Calculated properties

| formula | symmetry | case | functional | remark | result |
|---|---|---|---|---|---|
| V2O5 (divanadium pentoxide) | P21/c, No. 14 | N on the O site (N_O) (site 3 of 3), N doping level: 10% | MVS | - | total magnetic moment per cell 0.997 Bohr magnetons; maximum site-projected spin moment 0.589 Bohr magnetons |
| Cr6N2AsP | I-42m | - | DFT-PBEsol | doubtful | density ρ 7.003 g/cm³; mean NN distance 2.012 Å; a-axis lattice constant 5.205 Å; c lattice constant 7.805 Å; As–neighbour distance averaged over the 8 closest atoms 2.509 Å; P–neighbour distance averaged over the 8 closest atoms 2.431 Å |
| alpha-As2Te3 | C2/m | Sc substituting for Te (site 1 of 3), 1 in 18 | DFT (LDA) | doubtful: it includes the strain energy of another functional's geometry | ΔE_sub -0.72 eV |
| Nb2C (niobium hemicarbide) | Pbcn, No. 60 | Cr on the Nb site (Cr_Nb), substitution level 1/16 | HISS | - | average DOS within approximately ±0.4 eV of the Fermi level 0.276 states/eV per atom |
| V3P | Pm-3n, No. 223 | As on the P site (As_P), substitution level 1/8 | DFT-PBEsol | - | ΔE_sub 0.92 eV |
| BaSrRhGe | R3m | (11-20) surface, 4.3 Å film | DFT-PBEsol | - | WF 2.64 eV |
| ScYCTe | P63mc, No. 186 | - | DFT-PBEsol | - | calculated VBM–CBM gap 0.00 eV |
| NiAs-type IrSn | P63/mmc | Zr substituting for Sn, 12.5% Zr | DFT-HSE06 | - | average DOS within approximately ±0.4 eV of the Fermi level 0.349 states/eV per atom |
| Ga4Mg7 | P-6m2, No. 187 | Pb on the Ga site (Pb_Ga) (11-fold site), substitution level 1/12 | DFT-r2SCAN | - | a-axis lattice constant 8.947 Å; c lattice constant 3.240 Å; mean dopant–neighbour distance over the 11 closest atoms 3.045 Å; relative change in volume per atom 2.027 % |
| beta-cristobalite-type germanium(IV) oxide | I-42d, No. 122 | (110) facet, 5.4 Å thick | DFT-r2SCAN | - | surface energy σ 1.61 J m-2 |
| Au2Pd6Pt | C2/m, No. 12 | (100) facet, 12.5 Å thick | DFT-r2SCAN | - | surface energy σ 1.62 J m-2 |
| Mn4N3 | I4/mmm | Sn substituting for Mn (5-fold site), 1 in 20 | PBEsol+DMFT | - | maximum dynamically screened moment of a d shell in the paramagnetic state 4.223 Bohr magnetons; maximum equal-time d-shell moment 4.323 Bohr magnetons |
| Cr7Se8 | C2/m, No. 12 | neutral Se vacancy (V_Se) (site 2 of 3), 30-site supercell | PBEsol+DMFT | - | maximum dynamically screened moment of a d shell in the paramagnetic state 4.508 Bohr magnetons; maximum equal-time d-shell moment 4.570 Bohr magnetons |
| BiNbO4 | P-1 | Gd substituting for Nb (site 2 of 2), 1 in 4 | DFT-HSE06 | - | calculated electronic gap between occupied and empty levels 2.614 eV; total magnetic moment per cell 7 Bohr magnetons; maximum site-projected spin moment 6.841 Bohr magnetons |
| Ba2Ti6O13 | C2/m | Lu substituting for Ti (site 3 of 3), 1 in 12 | DFT-r2SCAN | - | ΔE_sub -0.96 eV |
| HfPd2In | P4/mmm | neutral Hf-on-In antisite, 32-atom cell | r²SCAN+rVV10 | - | average DOS within approximately ±0.4 eV of the Fermi level 0.457 states/eV per atom |